Simulation summary

Cs1 F3 V1 (Pm-3m, no. 221) | r²SCAN+SOC | orbital moments (spins along a, V): -0.027 μB